bare Ta(110), ordered monolayer of the amine C12H27N (R-NH2 → RNH2*, R = dodecyl), 4.35 molecules per nm², 1 per cell / rev-vdW-DF2 (remark: this kind of calculation missed its lab check) / monolayer thickness (from the uncoated surface's top atom to the molecules', not counting H): 15.2 Å
bare Pt(111), ordered monolayer of the alcohol C18H38O (R-OH → RO* + ½ H2, R = octadecyl), 3.75 molecules per nm², 1 per cell / rev-vdW-DF2 (remark: this kind of calculation missed its lab check) / monolayer thickness (from the uncoated surface's top atom to the molecules', not counting H): 16.9 Å
clean rhodium (111) surface, ordered monolayer of the phosphonic acid C10H6F17O3P (R-PO(OH)2 → RPO3H* + ½ H2, R = 1H,1H,2H,2H-perfluorodecyl), 2.3 molecules per square nanometre, with 1 in the computational cell / rev-vdW-DF2 (remark: this kind of calculation missed its lab check) / monolayer thickness (from the uncoated surface's top atom to the molecules', not counting H): 11.9 Å
bare Au(111), ordered monolayer of the amine C18H39N (R-NH2 → RNH2*, R = octadecyl), 5.49 molecules per nm², 2 per cell / rev-vdW-DF2 (remark: this kind of calculation missed its lab check; without the herringbone reconstruction; not every molecule is bonded to the surface) / monolayer thickness (from the uncoated surface's top atom to the molecules', not counting H): 24.4 Å
bare tetragonal SrTiO3(001), TiO2-ended, ordered monolayer of the phosphonic acid C12H27O3P (R-PO(OH)2 → RPO3H* + H*, R = dodecyl, H* on a surface anion), 4.95 molecules per nm², 3 per cell / rev-vdW-DF2 (remark: this kind of calculation missed its lab check; a proton has passed between the heads, so the equation gives their average form) / monolayer thickness (from the uncoated surface's top atom to the molecules', not counting H): 16.5 Å
α-quartz SiO2(10-10) with 7.6 vicinal silanols per nm², ordered monolayer of the aminosilane C8H21NSi (O-H* + R-SiMe2(NMe2) → O-SiMe2R* + HNMe2, R = butyl), 2.55 molecules per nm², 2 per cell / rev-vdW-DF2 (remark: this kind of calculation missed its lab check) / monolayer thickness (from the uncoated surface's top atom to the molecules', not counting H): 6.0 Å
clean TiN(100), ordered monolayer of the alcohol C18H38O (R-OH → RO* + ½ H2, R = octadecyl), 3.2 molecules per square nanometre, with 2 in the computational cell / rev-vdW-DF2 (remark: this kind of calculation missed its lab check) / monolayer thickness (from the uncoated surface's top atom to the molecules', not counting H): 14.7 Å
bare W(110), ordered monolayer of the thiol C11H25NS (R-SH → RS* + ½ H2, R = 11-aminoundecyl), 4.04 molecules per nm², 2 per cell / rev-vdW-DF2 (remark: this kind of calculation missed its lab check) / monolayer thickness (from the uncoated surface's top atom to the molecules', not counting H): 12.8 Å
clean silver (111) surface, ordered monolayer of the carboxylic acid C8H8O2 (R-COOH → RCOO* + ½ H2, R = benzyl), 3.97 molecules per square nanometre, with 2 in the computational cell / rev-vdW-DF2 (remark: this kind of calculation missed its lab check) / monolayer thickness (from the uncoated surface's top atom to the molecules', not counting H): 6.7 Å
bare RuAl(110), ordered monolayer of the carboxylic acid C13H10O2 (R-COOH → RCOO* + ½ H2, R = biphenyl-4-yl), 3.99 molecules per nm², 2 per cell / rev-vdW-DF2 (remark: this kind of calculation missed its lab check; r2SCAN+rVV10's magnetism here may be an artefact) / monolayer thickness (from the uncoated surface's top atom to the molecules', not counting H): 11.1 Å
adsorbate-free rutile-type TiO2(110), ordered monolayer of the thiol C11H24S (R-SH → RS* + H*, R = undecyl, H* on a surface anion), 5.23 molecules per square nanometre, with 2 in the computational cell / rev-vdW-DF2 (remark: this kind of calculation missed its lab check; sensitive to the slab's thickness; not every molecule is bonded to the surface; protons moved, so the layer isn't quite the equation's product) / monolayer thickness (from the uncoated surface's top atom to the molecules', not counting H): 14.3 Å
clean GaN(10-10), ordered monolayer of the phosphonic acid C18H39O3P (R-PO(OH)2 → RPO3H* + H*, R = octadecyl, H* on a surface anion), 2.43 molecules per square nanometre, with 2 in the computational cell / rev-vdW-DF2 (remark: this kind of calculation missed its lab check; protons moved, so the layer isn't quite the equation's product) / monolayer thickness (from the uncoated surface's top atom to the molecules', not counting H): 13.0 Å